DFT results

Compound & Case & Theory & Remark & Gain ΔN_s in sphere-integrated s-state occupation, referenced to the same atom in the defect-free system \\
\hline
amorphous-phase InGaZnO4 & In atom (with a share of the trapped electrons; neighbours O at 2.14, 2.22, 2.24, 2.41 and 2.47 Å; nearest metal Zn at 2.61 Å; 2.01 Å from the defect) at an O vacancy holding one H (charge -1; as H on metal; the missing O was bonded to 3 In and 1 Zn; nearest metals Zn at 1.7 Å, In at 2.0 Å, In at 2.3 Å, In at 2.3 Å and Zn at 3.0 Å) & r²SCAN & a learned potential made the glass; it may ionize in a larger cell; metals trap two of the electrons, and in HSE06 such forms are almost never as stable as charge +1 & 0.14 \\